Task: estimate the DFT-HSE06 result for ordered Cs0.5K0.5ZnAs(11-20) surface (space group P-3m1, No. 164) (6.3 Å thick).
Answer: average nearest-neighbour interatomic distance 2.712 Å, geometric slab thickness excluding atomic radii 5.356 Å and shortest interatomic contact 2.306 Å

Q: What does DFT-PBEsol give for a (100) film of HfZrSn2S8 (about 12 Å thick, with Te for the outermost S)?
A: The average nearest-neighbour interatomic distance is 2.481 Å, the geometric thickness (center to center of the outermost atoms) is 12.45 Å and the nearest-neighbour distance from a substitution site to the rest of the slab is 2.693 Å.

Q: What does PET-OMat-S (machine-learned potential) give for Hf5Te6Ti (space group P-62m, No. 189)?
A: The G_Hill is 64.00 GPa, the Hill Young's modulus EH is 158.8 GPa, the highest phonon frequency at q = 0 for the cell used in the calculation is 222.1 cm-1, the ΔH_mix relative to TiTe (P-6m2) and HfTe (P-6m2) is 2.965 meV atom⁻¹, the VRH Poisson's ratio is 0.241 and the longitudinal wave speed cL in a polycrystal is 4.299 km s⁻¹.

Q: What does DFT-HSE06 give for Fe3Pt(0001) surface (space group P63/mmc, No. 194) (10.6 Å thick) (remark: doubtful: the cells may be in different spin or electronic states, so their differences needn't come from the stated change)?
A: The net spin moment is 2.5 μ_B/atom.

Q: What does DFT-PBEsol give for a neutral missing niobium atom in HfNb2O9Sr3 (space group P4/mmm, No. 123) (30-site supercell)?
A: The density of states within about 0.4 eV of the Fermi energy is 0.430 states/eV per atom.

Task: estimate the PET-OMat-S (machine-learned potential) result for Ta2Ti2Zn (space group Fmmm, No. 69).
Answer: volume 17 Å³/atom

Task: estimate the r2SCAN+rVV10 result for neutral antisite aluminum on the gallium sublattice in AlFe6Ga2 (space group C2/m, No. 12) (27-site supercell).
Answer: density of states within about 0.4 eV of the Fermi energy 0.395 states/eV per atom, degree of spin polarisation around EF -31.55 %, total magnetization of the cell 45.42 Bohr magnetons and maximum local spin moment 2.727 Bohr magnetons

Q: What does vdW-DF-cx give for zirconium monogermanide (space group Cmcm, No. 63)?
A: The density of states within about 0.2 eV of the Fermi energy is 0.354 states/eV per atom and the mean carrier speed at the Fermi energy is 3.933 10⁵ m/s.

Q: What does sX-LDA give for As2Cd2Ra (space group P-3m1, No. 164)?
A: The calculated widest band gap in the vicinity of the Fermi level is 0.422 eV and the calculated gap between the highest occupied and lowest unoccupied levels is 0.422 eV.

Q: What does BEEF-vdW give for Ni4PdSc5(110) surface (space group P4/mmm, No. 123) (8.9 Å thick)?
A: The density of states within about 0.2 eV of the Fermi energy is 0.719 states/eV per atom.

Task: estimate the DFT-r2SCAN result for FO3SeY(001) surface (space group P21/c, No. 14) (7.0 Å thick).
Answer: calculated Eg 5.0 eV

Q: What does DFT-r2SCAN give for neutral antisite tellurium on the palladium sublattice in hexagonal palladium monotelluride (32-site supercell)?
A: The average outward displacement of the defect's nearest neighbors is 0.154 Å and the largest atomic shift in the host crystal is 0.204 Å.

Task: estimate the HLE17 result for a freestanding sheet of 2H-vanadium diselenide (2L).
Answer: net spin moment 0.3 μ_B/atom

Task: estimate the DFT-r2SCAN result for a (110) film of Ba3Ca (about 14 Å thick).
Answer: density of states within about 0.2 eV of the Fermi energy 1.592 states/eV per atom

Q: What does DFT-r2SCAN give for Fe2Mn2Ni3Pd(110) surface (space group P4/mmm, No. 123) (7.5 Å thick)?
A: The net spin moment is 2.1 μ_B/atom.

Task: estimate the r2SCAN+rVV10 result for a neutral N vacancy (site 3 of 7) in Sc4InAl2N7 (space group Cm) (42-atom cell, from the pure elements).
Answer: E_f 4.5 eV